Simulation summary

Calculations on a single adsorbed Cu atom on Cu(111) surface-alloyed with Co to 25% of the top layer with DFT (PBEsol) (remark: the added element's arrangement is assumed) yield a distance to the nearest Cu atom (at the easiest hop's saddle) of 2.29 Å, a height above the clean surface's outermost atom (at the easiest hop's saddle) of 1.77 Å, a Bader charge (at the easiest hop's saddle) of 0.05 e and a magnitude of its Hirshfeld spin moment (at the easiest hop's saddle) of 0.00 μB.